At the GGA-PBEsol level, Ir substituting for Fe in marcasite-type FeSe2 in Pnnm (1 in 8) shows a lattice constant a of 4.768 Å, a lattice constant b of 5.737 Å, a lattice constant c of 3.586 Å, a mean distance from the doped site to its 6 nearest neighbours of 2.449 Å and a change in volume per atom of 2.651 %. At the r2SCAN+D3(BJ) level, P substituting for S (site 3 of 4) in HfSnS4 in P3m1 (1 in 16) shows a lattice constant a of 3.649 Å, a lattice constant c of 11.75 Å, a mean distance from the doped site to its 3 nearest neighbours of 2.568 Å and a change in volume per atom of -0.685 %. According to GGA-PBEsol, a Nb atom occupying a Ta lattice site (NbTa) in TaWSi₄ in Cmmm, No. 65 (1 of 6 replaced) has a lattice constant a of 4.568 Å, a lattice constant b of 7.975 Å, a lattice constant c of 4.563 Å, a mean distance from the doped site to its 10 nearest neighbours of 2.643 Å and a change in volume per atom of 0.028 %. According to r²SCAN, B20 nickel monosilicide in P2₁3, No. 198 has a lattice constant a of 4.465 Å, a density of 6.476 g/cm³, a mean distance to the nearest neighbour of 2.334 Å and a shortest distance between two atoms of 2.334 Å. Experiment gives NiSi (Pnma) a density of 5.927 g/cm³ (X-ray). According to GGA-PBEsol, Pb substituting for Pt in PtPd2 in P-3m1 (25% Pb) has a lattice constant a of 2.800 Å, a lattice constant c of 6.753 Å, a mean distance from the doped site to its 12 nearest neighbours of 2.805 Å and a change in volume per atom of 4.251 %. At the GGA-PBE level, a Cu atom occupying a Zn lattice site (CuZn) in Mg₂ZnO₃ in C2/c, No. 15 (1 of 6 replaced) shows a lattice constant a of 5.276 Å, a lattice constant b of 9.006 Å, a lattice constant c of 5.280 Å, a mean distance from the doped site to its 6 nearest neighbours of 2.164 Å and a change in volume per atom of -0.113 %. At the GGA-PBEsol level, Si substituting for N (site 2 of 4) in TlIn3N4 in P3m1 (6.25% Si) shows a lattice constant a of 3.585 Å, a lattice constant c of 11.84 Å, a mean distance from the doped site to its 4 nearest neighbours of 2.467 Å and a change in volume per atom of 3.264 %. At the GGA-PBE level, HfSi₃O₈ in P2, No. 3 shows a lattice constant a of 4.401 Å, a lattice constant b of 5.147 Å and a lattice constant c of 4.742 Å. At the GGA-PBEsol level, iridium shows a lattice constant a of 3.830 Å. As measured, it has a = 3.839 Å (293 K). At the GGA-PBE level, an As atom occupying a Se lattice site (AsSe) in Cd₂SSe in P3m1, No. 156 (25% As-doped, under -2.4% (0001) epitaxial strain) shows a lattice constant a of 4.188 Å, a lattice constant c of 7.197 Å, a mean distance from the doped site to its 4 nearest neighbours of 2.615 Å and a change in volume per atom of 0.654 %. According to GGA-PBEsol, Li6CdZn in R-3m has a lattice constant a of 4.561 Å and a lattice constant c of 22.35 Å. At the GGA-PBEsol level, La substituting for Mg (site 1 of 2) in MgZnO2 in R3m (1 in 8) shows a lattice constant a of 3.291 Å, a lattice constant c of 31.90 Å, a mean distance from the doped site to its 4 nearest neighbours of 2.237 Å and a change in volume per atom of 4.991 %. According to rVV10, NbMoTe4 in P-6m2 has a lattice constant a of 3.669 Å, a lattice constant c of 14.04 Å, a density of 7.094 g/cm³, a mean distance to the nearest neighbour of 2.803 Å and a mean distance from Nb to its 6 nearest neighbours of 2.828 Å. According to GGA-PBE, HfTiS₄ in Pc, No. 7 has a lattice constant a of 6.038 Å, a lattice constant b of 5.972 Å, a lattice constant c of 6.245 Å, a density of 5.229 g/cm³, a mean distance to the nearest neighbour of 2.446 Å and a β of the conventional cell of 90.64 °. According to GGA-PBE, NbSbO5 in Cc has a lattice constant a of 13.10 Å, a lattice constant b of 4.893 Å and a lattice constant c of 5.517 Å. According to GGA-PBEsol, wurtzite aluminum phosphide in P6₃mc, No. 186 has a lattice constant a of 3.865 Å, a lattice constant c of 6.345 Å, a density of 2.344 g/cm³, a mean distance to the nearest neighbour of 2.369 Å and a shortest distance between two atoms of 2.369 Å. When AlP (cubic, F-43m) is measured, the density is 2.4 g/cm³ (300 K).